DFT (PBEsol) gives tetragonal LaMnC₂ (space group P4₁) an enthalpy of formation of -0.2 eV/atom. MACE-MPA-0 (machine-learned potential) predicts that tetragonal Co₃Ga₂ (space group P4/mmm) has an enthalpy of formation of -0.2 eV/atom. DFT (r2SCAN) predicts that tetragonal CuGaSnSe₄ (space group I4̄) has an enthalpy of formation of -0.5 eV/atom. vdW-DF3-opt1 gives trigonal ZrTaCSn (space group P3m1) (33% unlike-species pairs, P3m1 ordering) (remark: doubtful: it includes the strain energy of another functional's geometry) an enthalpy of formation of -0.7 eV/atom. AM05 predicts that V2W2Mo3 (space group C2/m) (remark: doubtful: it includes the strain energy of another functional's geometry) has an enthalpy of formation of -0.1 eV/atom. DFT (r2SCAN) gives tetragonal Re₄Fe₂PtNi₃ (space group P4mm) (remark: doubtful: it includes the strain energy of another functional's geometry) an enthalpy of formation of 0.2 eV/atom. DFT (r2SCAN) gives La2SeH4 (space group R-3m) an enthalpy of formation of -1.2 eV/atom. DFT (r2SCAN) gives cubic IrRhZnAl (space group P4̄3m) an enthalpy of formation of -0.8 eV/atom. DFT (PBEsol) predicts that cubic BaNi₄InO₇ (space group F4̄3m) has an enthalpy of formation of -1.2 eV/atom. PET-OMat-S (machine-learned potential) gives BaSrMgLaTe4 (space group P2/m) an enthalpy of formation of -1.4 eV/atom. DFT (PBEsol) gives cubic K₂TaBr₆ (space group Fm3̄m) an enthalpy of formation of -1.4 eV/atom. hybrid DFT (HSE06) predicts that tetragonal GdNiBi₂ (space group P4/nmm) (remark: doubtful: it includes the strain energy of another functional's geometry) has an enthalpy of formation of -0.6 eV/atom. DFT (PBEsol) predicts that tetragonal HoLa₂O₄Cl (space group P4/mmm) has an enthalpy of formation of -3.3 eV/atom. PET-OMat-S (machine-learned potential) predicts that orthorhombic Fe₅CoPd₆ (space group Immm) has an enthalpy of formation of 0.0 eV/atom. DFT (PBEsol) gives Co2In (space group C2/m) an enthalpy of formation of 0.2 eV/atom. DFT (PBEsol) predicts that orthorhombic GdCoGa₂ (space group Cmmm) has an enthalpy of formation of -0.6 eV/atom. r2SCAN+D3(BJ) gives trigonal ZrV₃S₅Te₃ (space group P3m1) an enthalpy of formation of -0.9 eV/atom. hybrid DFT (HSE06) gives tetragonal Ag₈Tl (space group I4/mmm) an enthalpy of formation of 0.0 eV/atom. DFT (r2SCAN) predicts that monoclinic Pb₂Hg₂SeTe₃ (space group Cm) has an enthalpy of formation of -0.3 eV/atom. r2SCAN+D3(BJ) gives rhombohedral Bi₂S₂Se (space group R3̄m) an enthalpy of formation of -0.4 eV/atom. DFT (r2SCAN) gives TiMnAu6 (space group C2/m) an enthalpy of formation of -0.3 eV/atom. r2SCAN+D3(BJ) predicts that Ti2WMoS8 (space group Imm2) has an enthalpy of formation of -1.2 eV/atom. DFT-LDA gives rhombohedral Ta₆Al₇ (space group R3̄m) (remark: doubtful: it includes the strain energy of another functional's geometry) an enthalpy of formation of -0.2 eV/atom. DFT-LDA gives hexagonal Ta₂NbN₃ (space group P6̄) (remark: doubtful: it includes the strain energy of another functional's geometry) an enthalpy of formation of -1.6 eV/atom.